formula & system & theory & remark & quadrupole coupling C_Q of ¹¹⁵In [MHz] \\
\hline
a-InGaZnO$_{4}$ at a low density of 5.24 g/cm³ & In atom (bonded to 5 O at 2.05 to 2.30 Å), no defects, quench #3 & LAK on r2SCAN geometries & such values missed their lab check, which had only other elements; a learned potential made the glass & -105 \\